formula  method  remark  resistance–area product (RA) [fΩ m²]  mean probability of electron backscattering at the interface [%]  area-normalised Landauer conductance, G/A [×10¹⁵ S/m²]
the Σ11 (332)[1-10] symmetric tilt grain boundary in rock-salt HfN  LAK + Landauer transport  the same calculation in r2SCAN missed its lab check on pure metals' clean boundaries; may depend on the cell's size  1.97  69.7  0.3547
(44-83) twin boundary of TaN with the WC structure  r2SCAN + Landauer transport  this method missed its lab check on pure metals' clean boundaries; a lower structure may exist; sensitive to the cell, as the crystal has few channels  73.0  71.1  0.009738
the Si-rich antiphase boundary on (0 0 1) with displacement vector 1/3[0 0 1] in C11b WSi2  r2SCAN + Landauer transport  this method missed its lab check on pure metals' clean boundaries; sensitive to the cell, as the crystal has few channels  2.61  26.2  0.1002